At the r²SCAN level, a neutral Au vacancy in Rb3K2AuBi2 (R-3m) (32-atom cell) shows a net spin moment of the cell of 0.999 μB and a largest spin moment on one atom of 0.171 μB.